Computed values

Crystal, Space group, Case, Functional, Remark, Result
rutile SnO2, P42/mnm, "Au-for-Sn substitution, charge 0, spin 1/2, about C2h symmetry, nucleus: O with 2 Sn at 2.01 to 2.02 Å and 1 Au at 2.20 Å, 2.2 Å from the atom with the most spin, mean of 2 alike", r2SCAN on HSE06 geometries, in a test radical the isotropic part was over 25% off the all-electron value, isotropic ¹⁷O HFCC -110 MHz; anisotropic ¹⁷O hyperfine coupling constant b (A∥ = a + 2b) -34.3 MHz
GaAs, -, "As vacancy paired with a N-for-As substitution, μ_tot(q = 0) = 1 μB, μ_tot(q = -1) = 0 μB, q = 0 in a metastable atomic configuration", hybrid DFT (HSE06), one charge is never the lowest (negative U); one vibration describes it poorly; such values missed their lab check, "ħω_eff, charge state q = 0, along the 0/-1 configuration coordinate 10 meV; Huang–Rhys factor S for relaxation in charge state -1 from the geometry of charge state 0 45; ħω_eff, charge state q = -1, along the 0/-1 configuration coordinate 13 meV"
cleavage of the Si–N bond by H3PO4 in water for the SiF3-N(CH3)SiH3 cluster model of SiCN, -, "associative attack at 1 molar etchant, with 3 more water molecules included explicitly", ωB97M-V/SMD//B3LYP-D4, this method missed its lab check, "Eel(reactant complex) − Eel(separated reactants) -27.8 kJ/mol; electronic energy of the first transition state (Si-O bond formation) relative to the separated reactants -29.8 kJ/mol; ΔEel (separated reactants → INT1 adduct) -48.0 kJ/mol; TS2 electronic energy (H transfer, vs. free reactants) -37.8 kJ/mol; ΔE_elec of INT2 (adduct) vs. separated reactants -87.8 kJ/mol; electronic energy of TS3 (Si–O bond formation) relative to separated reactants -66.0 kJ/mol"
bare Re(0001), -, "ordered monolayer of the amine C6H7N (R-NH2 → RNH2*, R = phenyl), 5.08 molecules per nm², 2 per cell", BEEF-vdW on rev-vdW-DF2 geometries, not checked against measurements; not every molecule is bonded to the surface, SAM formation energy per molecule vs the unfunctionalized surface and gas-phase precursor (negative if exothermic) -0.47 eV